Calculated properties

Y2InGaO6 (P-6m2, no. 187) by SevenNet-0 (machine-learned potential) -> stiffness matrix element C44 72.89 GPa
Ge3Si (P-6m2, no. 187) by DFT-PBEsol -> stiffness matrix element C44 42.58 GPa